Computed values

bare TiN(100) against amorphous SiO2 terminated by 4.1 OH per nm², initial uptake of bis(tert-butylimido)bis(dimethylamido)molybdenum after the inhibitor pyridine (100 Pa; a full layer wherever it stays), precursor at 10 Pa by transition-state theory on rev-vdW-DF2//r2SCAN+rVV10 (no better than guessing on published processes) (remark: this method missed its lab check on sticking probabilities; first steps on ideal surfaces, not a film's selectivity; one patch of a glass that a learned potential made; the slab has a lower form; this approach missed its lab check on selectivity; uptake on SiO2 may be too high; uptake on TiN(100) may be too low) => decimal log of the ratio of uptake rates on TiN(100) and on SiO2 at 150 °C -54.9, decimal log of the ratio of uptake rates on TiN(100) and on SiO2 at 250 °C -46.6, decimal log of the ratio of uptake rates on TiN(100) and on SiO2 at 350 °C -40.9